Simulation summary

amorphous Ga-Zn-O with Ga:Zn = 2:1, Ga atom (bonded to 4 O; 3.74 Å from the defect) at an O vacancy with one H 2.5 Å away (charge -1; as H on metal; the missing O was bonded to 2 Ga and 2 Zn; the metals nearest to the vacant site are Zn at 1.6 Å, Ga at 2.1 Å, Ga at 2.2 Å, Zn at 2.4 Å and Ga at 3.6 Å) by r2SCAN (remark: such values missed their lab check; a learned potential made the glass; metals trap two of the electrons; the sign means little, as η is near 1) -> C_Q (e²qQ/h) of ⁷¹Ga 13.7 MHz, EFG asymmetry parameter η 0.91
amorphous In-Ga-Zn-O (In:Ga:Zn = 1:3:2), Ga atom (with a share of the trapped electrons; neighbours O at 1.84, 1.90 and 2.18 Å; H at 1.84 Å; nearest metal Ga at 2.38 Å; 1.49 Å from the defect) at an O vacancy holding one H (charge -1; as H on metal; the missing O was bonded to 2 Ga and 1 Zn; nearest metals Ga at 1.5 Å, Ga at 1.7 Å, Zn at 2.3 Å, Ga at 3.2 Å and Ga at 3.3 Å) by r2SCAN (remark: such values missed their lab check; a learned potential made the glass; metals trap two of the electrons, and in HSE06 such forms are almost never as stable as charge +1; the sign means little, as η is near 1) -> C_Q (e²qQ/h) of ⁷¹Ga -21.1 MHz, EFG asymmetry parameter η 0.94
amorphous In-Ga-Zn-O (In:Ga:Zn = 1:4:1), Ga atom (bonded to 4 O at 1.80 to 1.90 Å) (the lower in coupling of 2 such), quenched, defect-free, sample ID 8 by r2SCAN with semicore states (remark: such values missed their lab check; a learned potential made the glass) -> C_Q (e²qQ/h) of ⁷¹Ga -20.9 MHz
amorphous In-Ga-O with In:Ga = 3:1, Ga atom (bonded to 5 O at 1.88 to 1.99 Å), quenched, defect-free, sample ID 8 by LAK on r2SCAN geometries (remark: such values missed their lab check; a learned potential made the glass; the sign means little, as η is near 1) -> C_Q (e²qQ/h) of ⁷¹Ga 14.1 MHz
amorphous In-Ga-O with In:Ga = 1:2, Ga atom (bonded to 4 O; 2.79 Å from the defect) at an O vacancy holding two H (charge +2; as one H on metal and a hydroxyl; the missing O was bonded to 3 Ga; nearest metals Ga at 1.8 Å, Ga at 2.3 Å, Ga at 2.7 Å, Ga at 3.0 Å and Ga at 3.0 Å) by LAK on r2SCAN geometries (remark: such values missed their lab check; a learned potential made the glass) -> C_Q (e²qQ/h) of ⁷¹Ga -19.6 MHz
amorphous form of Ga2O3, Ga atom (with a share of the trapped electrons; neighbours O at 1.85, 1.93 and 1.99 Å; nearest metal Ga at 2.47 Å; 1.46 Å from the defect) at an O vacancy with one H 2.4 Å away (charge -1; as H on metal; the missing O was bonded to 4 Ga; the metals nearest to the vacant site are Ga at 1.2 Å, Ga at 1.5 Å, Ga at 3.2 Å, Ga at 3.4 Å and Ga at 3.4 Å) by HSE06 on r2SCAN geometries (remark: such values missed their lab check; a learned potential made the glass; metals trap two of the electrons) -> C_Q (e²qQ/h) of ⁷¹Ga 26.1 MHz, EFG asymmetry parameter η 0.46
amorphous In-Ga-O with In:Ga = 1:5, Ga atom (bonded to 4 O; 3.63 Å from the defect) at an O vacancy holding one H (charge +1; as H on metal; the missing O was bonded to 3 Ga; nearest metals Ga at 1.5 Å, Ga at 1.9 Å, Ga at 3.4 Å, Ga at 3.6 Å and Ga at 3.6 Å) by r2SCAN (remark: such values missed their lab check; a learned potential made the glass; includes a lasting rearrangement of the glass) -> C_Q (e²qQ/h) of ⁷¹Ga 30.1 MHz, EFG asymmetry parameter η 0.36
a-InGaZnO4 at a low density of 5.53 g/cm³, Ga atom (bonded to 4 O; 3.66 Å from the defect) (the lower in coupling of 2 such) at an O vacancy with one H 4.3 Å away (charge +1; as H on metal; the missing O was bonded to 3 Ga and 1 Zn; the metals nearest to the vacant site are Ga at 2.1 Å, Zn at 2.2 Å, Ga at 2.4 Å, Ga at 2.5 Å and Ga at 3.1 Å) by r2SCAN (remark: such values missed their lab check; a learned potential made the glass; the structure isn't a minimum in HSE06) -> C_Q (e²qQ/h) of ⁷¹Ga -27.3 MHz, EFG asymmetry parameter η 0.32
amorphous In-Ga-Zn-O (In:Ga:Zn = 2:3:1), Ga atom (with a share of the trapped electrons; neighbours O at 1.91, 1.92 and 2.09 Å; nearest metal In at 2.82 Å; 2.26 Å from the defect) at an O vacancy holding one H (charge -1; as H on metal; the missing O was bonded to 1 In, 1 Ga and 1 Zn; nearest metals In at 1.8 Å, Zn at 2.1 Å, Ga at 2.3 Å, In at 3.2 Å and In at 3.3 Å) by LAK on r2SCAN geometries (remark: such values missed their lab check; a learned potential made the glass; it may ionize in a larger cell; metals trap two of the electrons, and in HSE06 such forms are almost never as stable as charge +1; includes a lasting rearrangement of the glass) -> C_Q (e²qQ/h) of ⁷¹Ga -30.3 MHz, EFG asymmetry parameter η 0.74
amorphous In-Ga-Zn-O (In:Ga:Zn = 3:2:1), Ga atom (bonded to 5 O; 3.35 Å from the defect) at an O vacancy holding one H (charge -1; as H on metal; the missing O was bonded to 2 In and 2 Ga; nearest metals Ga at 1.6 Å, Ga at 1.7 Å, In at 2.5 Å, In at 2.9 Å and In at 3.5 Å) by r2SCAN (remark: such values missed their lab check; a learned potential made the glass; metals trap two of the electrons, and in HSE06 such forms are almost never as stable as charge +1; includes a lasting rearrangement of the glass) -> C_Q (e²qQ/h) of ⁷¹Ga -21.5 MHz, EFG asymmetry parameter η 0.28
amorphous In-Ga-O with In:Ga = 1:1, Ga atom (bonded to 5 O at 1.94 to 2.03 Å), quenched, defect-free, sample ID 8 by r2SCAN with semicore states (remark: such values missed their lab check; a learned potential made the glass) -> C_Q (e²qQ/h) of ⁷¹Ga 22.0 MHz
amorphous In-Ga-Zn-O (In:Ga:Zn = 1:3:6), Ga atom (bonded to 4 O at 1.83 to 1.87 Å) (the lower in coupling of 2 such), quenched, defect-free, sample ID 7 by r2SCAN with semicore states (remark: such values missed their lab check; a learned potential made the glass) -> C_Q (e²qQ/h) of ⁷¹Ga -8.1 MHz
amorphous Ga-Zn-O with Ga:Zn = 1:2, Ga atom (bonded to 4 O; to 5 O without the defect; 3.75 Å from the defect) at an O vacancy (charge +2; the missing O was bonded to 1 Ga and 3 Zn; nearest metals Zn at 2.1 Å, Ga at 2.3 Å, Zn at 2.5 Å, Zn at 2.7 Å and Zn at 2.9 Å) by LAK on r2SCAN geometries (remark: such values missed their lab check; a learned potential made the glass; includes a lasting rearrangement of the glass) -> C_Q (e²qQ/h) of ⁷¹Ga -23.8 MHz
amorphous In-Ga-O with In:Ga = 2:1, Ga atom (bonded to 5 O; to 4 O without the defect; 2.58 Å from the defect) at an O vacancy holding one H (charge -1; as H on metal; the missing O was bonded to 2 In and 2 Ga; nearest metals In at 1.6 Å, In at 2.0 Å, Ga at 2.2 Å, Ga at 3.0 Å and Ga at 3.3 Å) by r2SCAN (remark: such values missed their lab check; a learned potential made the glass; it may ionize in a larger cell; metals trap two of the electrons, and in HSE06 such forms are almost never as stable as charge +1; includes a lasting rearrangement of the glass) -> C_Q (e²qQ/h) of ⁷¹Ga 28.4 MHz, EFG asymmetry parameter η 0.45
amorphous Ga-Zn oxide (Ga:Zn = 5:1), Ga atom (bonded to 5 O at 1.89 to 2.10 Å), defect-free, quenched sample 7 by r2SCAN with semicore states (remark: such values missed their lab check; a learned potential made the glass) -> C_Q (e²qQ/h) of ⁷¹Ga -22.7 MHz
amorphous In-Ga-Zn-O (In:Ga:Zn = 2:1:1), Ga atom (bonded to 5 O; 3.46 Å from the defect) at interstitial H (charge +1; as a hydroxyl; nearest metals Ga at 2.4 Å, Ga at 2.6 Å, Ga at 2.8 Å, In at 3.1 Å and Zn at 3.1 Å) by LAK on r2SCAN geometries (remark: such values missed their lab check; a learned potential made the glass) -> C_Q (e²qQ/h) of ⁷¹Ga 21.2 MHz
amorphous Ga-Zn oxide (Ga:Zn = 1:1), Ga atom (bonded to 4 O; 3.66 Å from the defect) at an O vacancy holding two H (charge +2; as one H on metal and a hydroxyl; the missing O was bonded to 2 Ga and 1 Zn; nearest metals Ga at 1.7 Å, Ga at 1.9 Å, Zn at 2.3 Å, Zn at 2.7 Å and Ga at 3.4 Å) by r2SCAN (remark: such values missed their lab check; a learned potential made the glass) -> C_Q (e²qQ/h) of ⁷¹Ga 4.9 MHz, EFG asymmetry parameter η 0.26
amorphous In-Ga-Zn oxide (In:Ga:Zn = 1:2:1), Ga atom (bonded to 4 O at 1.80 to 1.85 Å), defect-free, quenched sample 5 by LAK on r2SCAN geometries (remark: such values missed their lab check; a learned potential made the glass; the sign means little, as η is near 1) -> C_Q (e²qQ/h) of ⁷¹Ga 6.4 MHz
amorphous In-Ga-Zn oxide (In:Ga:Zn = 2:1:3), Ga atom (bonded to 5 O; 2.44 Å from the defect) at an O vacancy (charge +2; the missing O was bonded to 2 Ga and 2 Zn; nearest metals Ga at 1.9 Å, Zn at 2.4 Å, Ga at 2.4 Å, Zn at 2.5 Å and Zn at 3.6 Å) by HSE06 on r2SCAN geometries (remark: such values missed their lab check; a learned potential made the glass; includes a lasting rearrangement of the glass) -> C_Q (e²qQ/h) of ⁷¹Ga -20.9 MHz
amorphous Ga-Zn-O with Ga:Zn = 1:5, Ga atom (bonded to 4 O; 2.72 Å from the defect) at an O vacancy (charge +2; the missing O was bonded to 1 Ga and 2 Zn; nearest metals Zn at 2.2 Å, Zn at 2.3 Å, Ga at 2.7 Å, Ga at 3.1 Å and Zn at 3.3 Å) by HSE06 on r2SCAN geometries (remark: such values missed their lab check; a learned potential made the glass; includes a lasting rearrangement of the glass) -> C_Q (e²qQ/h) of ⁷¹Ga 18.7 MHz